Calculated properties

GdV6Sn6 (space group P6/mmm, hexagonal), substitutional Pb on the Sn site (6-fold site), 1 out of 18
functional: DFT (PBEsol)
density of states within about 0.4 eV of the Fermi level: 0.659 states/eV per atom
spin polarisation near the Fermi level: -6.04 %
net spin moment of the cell: 20.8 μB
largest spin moment on one atom: 7.043 μB

TaWRu6 (space group P4/mmm), neutral Ta-on-W antisite, 32-atom cell
functional: DFT (PBEsol)
density of states within about 0.4 eV of the Fermi level: 1.026 states/eV per atom

Mn2AlSi (space group P4/mmm, tetragonal)
functional: DFT (r2SCAN)
density of states within about 0.4 eV of the Fermi level: 0.720 states/eV per atom
spin polarisation near the Fermi level: -78.23 %
largest spin moment on one atom: 1.441 μB

TiCu3Te3Se (space group R3m, rhombohedral)
functional: r²SCAN+SOC
density of states within about 0.4 eV of the Fermi level: 0.609 states/eV per atom